Computed values

Task: estimate the r2SCAN + SOC result for Ir₄CoCr₃ (No. 139).
Answer: MAE per unit volume -17.1 MJ/m³ and magnetic anisotropy energy (MAE) -2.8 meV per magnetic atom

Q: What does r2SCAN + SOC give for CrBeY₃S₇ (No. 173)?
A: The MAE per unit volume is -0.033 MJ/m³ and the magnetic anisotropy energy (MAE) is -0.050 meV per magnetic atom.

Q: What does r2SCAN + SOC give for MnZr₅As₃ (No. 193)?
A: The MAE per unit volume is -0.14 MJ/m³ and the magnetic anisotropy energy (MAE) is -0.14 meV per magnetic atom.

Task: estimate the r2SCAN + SOC result for V3W3Al2 (R32).
Answer: MAE per unit volume -0.088 MJ/m³ and magnetic anisotropy energy (MAE) -0.021 meV per magnetic atom

Task: estimate the r2SCAN + SOC result for Co₂SrSbN (No. 63).
Answer: MAE per unit volume 0.96 MJ/m³ and magnetic anisotropy energy (MAE) 0.25 meV per magnetic atom

Task: estimate the r2SCAN + SOC result for CoHfSc (No. 12).
Answer: MAE per unit volume 0.74 MJ/m³ and magnetic anisotropy energy (MAE) 0.26 meV per magnetic atom

Task: estimate the r2SCAN + SOC result for GdHSe (No. 187).
Answer: MAE per unit volume 0.12 MJ/m³ and magnetic anisotropy energy (MAE) 0.039 meV per magnetic atom

Q: What does r2SCAN + SOC give for Cr₂TiB₄ (No. 71)?
A: The MAE per unit volume is 0.12 MJ/m³ and the magnetic anisotropy energy (MAE) is 0.022 meV per magnetic atom.

Task: estimate the r2SCAN + SOC result for Al₃Fe₃Mn₂ (No. 71).
Answer: MAE per unit volume 0.089 MJ/m³ and magnetic anisotropy energy (MAE) 0.012 meV per magnetic atom

Task: estimate the r2SCAN + SOC result for AlGaNi₁₄ (No. 123).
Answer: MAE per unit volume 0.14 MJ/m³, magnetic anisotropy energy (MAE) 0.013 meV per magnetic atom, μ₀H_K 0.63 T, magnetic hardness parameter κ 0.74 and theoretical (BH)_max 66 kJ/m³

Q: What does r2SCAN + SOC give for Fe2NiAl (P4/mmm)?
A: The MAE per unit volume is 0.083 MJ/m³, the magnetic anisotropy energy (MAE) is 0.012 meV per magnetic atom, the μ₀H_K is 0.16 T, the magnetic hardness parameter κ is 0.25 and the theoretical (BH)_max is 146 kJ/m³.

Task: estimate the r2SCAN + SOC result for Ti5VMn4 (P4/mmm).
Answer: MAE per unit volume -0.30 MJ/m³ and magnetic anisotropy energy (MAE) -0.056 meV per magnetic atom

Task: estimate the r2SCAN + SOC result for ZnNi₆Co (No. 123).
Answer: MAE per unit volume 0.49 MJ/m³, magnetic anisotropy energy (MAE) 0.038 meV per magnetic atom, μ₀H_K 1.6 T, magnetic hardness parameter κ 1.02 and theoretical (BH)_max 118 kJ/m³

Q: What does r2SCAN + SOC give for Ir₂CoCr (No. 63)?
A: The MAE per unit volume is 1.29 MJ/m³ and the magnetic anisotropy energy (MAE) is 0.21 meV per magnetic atom.

Q: What does r2SCAN + SOC give for WCrN₂ (No. 38)?
A: The MAE per unit volume is 1.00 MJ/m³ and the magnetic anisotropy energy (MAE) is 0.25 meV per magnetic atom.

Q: What does r2SCAN + SOC give for CoCa₂C (No. 122)?
A: The MAE per unit volume is 0.058 MJ/m³ and the magnetic anisotropy energy (MAE) is 0.032 meV per magnetic atom.